bare NiAl(110) surface, surface Ni atom (bonded to 6 Al and 4 Ni, and to Sn of the adsorbate; 0.1 Å below the adsorbate-free surface's top heavy atom) beside intact adsorbed Sn(NMe2)4, areal coverage of 1.08 per square nanometer; r²SCAN+rVV10 (remark: partly dissociated, with a bond stretched by over 18%); smallest bond length d(Ni–Al) 2.42 Å; longest Ni–Al bond 2.58 Å; shortest Ni–Ni bond 2.75 Å; max. Ni-Ni bond distance 2.93 Å; d(Ni–Sn_ads) 2.48 Å